{"compound": "FeGeSe2", "space_group": "Pc", "method": "DFT-HSE06", "computed least direct gap [eV]": 1.07}